GaNi14Ti [P4/mmm]; r2SCAN meta-GGA; plasma energy: 3.36 eV; v_F,rms: 2.11 ×10⁵ m/s; product of electrical resistivity ρ and carrier mean free path λ: 12.9 ×10⁻¹⁶ Ω m²; ω_p,min: 2.84 eV; maximum Drude plasma frequency: 3.59 eV; ρλ product along the best axis: 12.0 ×10⁻¹⁶ Ω m²
Sn2InRh2 [Pmmn]; r2SCAN meta-GGA; plasma energy: 4.15 eV; v_F,rms: 5.67 ×10⁵ m/s; product of electrical resistivity ρ and carrier mean free path λ: 18.3 ×10⁻¹⁶ Ω m²; ω_p,min: 3.30 eV; maximum Drude plasma frequency: 4.54 eV; ρλ product along the best axis: 15.6 ×10⁻¹⁶ Ω m²
Pt2BaP2 [P4/nmm]; r2SCAN meta-GGA; plasma energy: 4.30 eV; v_F,rms: 5.36 ×10⁵ m/s; product of electrical resistivity ρ and carrier mean free path λ: 15.7 ×10⁻¹⁶ Ω m²; ω_p,min: 1.84 eV; maximum Drude plasma frequency: 5.10 eV; ρλ product along the best axis: 11.5 ×10⁻¹⁶ Ω m²
AlPdSr2O6 [R-3m]; r2SCAN meta-GGA; plasma energy: 1.22 eV; v_F,rms: 1.84 ×10⁵ m/s; product of electrical resistivity ρ and carrier mean free path λ: 62.2 ×10⁻¹⁶ Ω m²; ω_p,min: 0.11 eV; maximum Drude plasma frequency: 1.49 eV; ρλ product along the best axis: 41.6 ×10⁻¹⁶ Ω m²
CuSbTe [C2/m]; r²SCAN+rVV10; plasma energy: 1.09 eV; v_F,rms: 3.71 ×10⁵ m/s; product of electrical resistivity ρ and carrier mean free path λ: 169 ×10⁻¹⁶ Ω m²; ω_p,min: 0.49 eV; maximum Drude plasma frequency: 1.58 eV; ρλ product along the best axis: 83.6 ×10⁻¹⁶ Ω m²
Pd2La3Ge7 [P2/m]; r2SCAN meta-GGA; plasma energy: 3.33 eV; v_F,rms: 5.23 ×10⁵ m/s; product of electrical resistivity ρ and carrier mean free path λ: 24.8 ×10⁻¹⁶ Ω m²; ω_p,min: 2.55 eV; maximum Drude plasma frequency: 3.77 eV; ρλ product along the best axis: 19.1 ×10⁻¹⁶ Ω m²
Ga3Ti [Pm-3m]; r2SCAN meta-GGA; plasma energy: 6.80 eV; v_F,rms: 7.37 ×10⁵ m/s; product of electrical resistivity ρ and carrier mean free path λ: 8.45 ×10⁻¹⁶ Ω m²
RuZnBa2O6 [Fm-3m]; r2SCAN meta-GGA; plasma energy: 1.29 eV; v_F,rms: 1.08 ×10⁵ m/s; product of electrical resistivity ρ and carrier mean free path λ: 35.3 ×10⁻¹⁶ Ω m²; charge-current spin polarization P_j: 100 %